Simulation summary

## Cl4 Cs2 I2 Mo1 (space group I4/mmm)
hybrid DFT (HSE06) results
remark: doubtful
calculated widest gap near the Fermi level: 1.271 eV

## Rh3 Y2 Zr1 (space group P-3m1), (10-10) surface, 12.2 Å thick
hybrid DFT (HSE06) results
density of states within about 0.2 eV of the Fermi level: 0.427 states/eV per atom

## Ir1 La1 O4 (space group P21/c), (001) surface, 3.7 Å thick
DFT (PBEsol) results
remark: doubtful: this method may have relaxed the cell to another structure than the given one
calculated smallest direct gap: 0.424 eV

## Cs1 F1 H1 (space group C2/m), neutral F monovacancy, 24-atom supercell, referenced to the pure elements
hybrid DFT (HSE06) results
remark: doubtful: it includes the strain energy of another functional's geometry
defect formation energy: 6.11 eV

## C1 Hf2 In2 Ti4 (space group I4/mmm), neutral Ti-on-Hf antisite, 36 atoms per supercell
DFT (r2SCAN) results
largest shift of a host atom: 0.065 Å

## Pb2Sn2SeTe3 (space group C2/m), (100) surface, 14.5 Å film
BEEF-vdW results
electron affinity: 4.30 eV

## CrRh2, (001) film, about 11 Å thick, with V for the outermost Cr
DFT (PBEsol) results
work function: 5.04 eV

## Ag1 Al1 Au1 In1 Te4 (space group C2)
r²SCAN+D3(BJ) results
volume: 31.4 Å³ per atom